[DFT (PBEsol)] Cd2STe3Zn2 [Cm]: formation energy per atom = -0.4 eV per atom